Sc3Fe2Zn in P4/mmm by r2SCAN → interband imaginary permittivity ε″ at 3 eV 11, interband imaginary permittivity ε″ at 5 eV 8.6
Zr5InGa2 in I4/mcm by r2SCAN → ⟨q_Bader⟩(Zr) 1.04 e, ⟨q_Bader⟩(In) -1.90 e, ⟨q_Bader⟩(Ga) -1.64 e
Cs3HoNb2O8 in P-3m1 by r2SCAN (remark: 4f levels left out) → hull distance 4 meV atom⁻¹, density 5.09 g/cm^3
Rb3CeBr6 in P21/c by r2SCAN+U → cell volume per atom 41.1 Å3/atom
YPd5Sn in P4/mmm by r2SCAN → interband imaginary permittivity ε″ at 3 eV 13, interband imaginary permittivity ε″ at 5 eV 7.3
TiTa3C4 in Pm-3m by r2SCAN → plasma energy ħω_p 7.21 eV, square root of the mean-square Fermi velocity 8.68 ×10⁵ m/s, ρλ 8.30 ×10⁻¹⁶ Ω m²
Pd6Ag2Au in Fmmm by r2SCAN → Re(ε) at 633 nm -11, imaginary relative permittivity (2nk) at 633 nm 17
LiBa3PtO6 in R-3c by r2SCAN → magnetic moment per atom 0.09 μB/atom